With SevenNet-0 (machine-learned potential), we obtain for RhPtCoAl3 (P4mm) a mean atomic volume of 13 Å³ per atom.
With rev-vdW-DF2, we obtain for chlorine on the tellurium site (site 1 of 5) in Ga7Te10 (R32) (1 in 20) (remark: doubtful: it includes the strain energy of another functional's geometry) a substitution energy of -0.5 eV.
With SOGGA, we obtain for the neutral aluminum vacancy (next to 1 Ag, 6 Al and 4 Ni) in Ni2AgCuAl6 (P3m1) (40-atom cell) a DOS within ~0.4 eV of EF of 0.225 states/eV per atom.
Calculations on the Pt4Pd3(100) surface (Immm) (5.5 Å film) with MACE-MPA-0 (machine-learned potential) yield a surface energy of 1.9 J m⁻².
Calculations on Sr2AuZn3 (Fmmm) with HISS yield a DOS within ~0.4 eV of EF of 0.510 states/eV per atom.
Calculations on the neutral potassium vacancy in K2PtTe2 (C2/m) (35-atom cell) with HSE06 hybrid DFT yield a theoretical largest Eg near the Fermi energy of 1.528 eV and a theoretical energy gap between occupied and unoccupied states of 0.000 eV.
With PET-OMat-S (machine-learned potential), we obtain for the neutral calcium vacancy (site 2 of 2) in Ca4Sn3GeN8 (R-3m) (32-atom cell, from the pure elements) a defect formation energy of 5.3 eV.
With PBEsol+DMFT, we obtain for the (10-10) surface of Ti2Mn3Si (P63/mmc) (4.1 Å film) a largest local d moment surviving at long times in the paramagnet of 3.184 μB and a maximum equal-time d-shell moment of 3.399 μB.